Computed values

| compound | space group | case | functional | M$_{tot}$ per cell [μ_B] | max. atomic spin moment m$_{s}$ [μ_B] |
|---|---|---|---|---|---|
| cesium manganese chloride (Cs$_{2}$MnCl$_{6}$) | Fm$\bar{3}$m | neutral Cs vacancy, 36 atoms per supercell | vdW-DF-cx | 13 | 2.769 |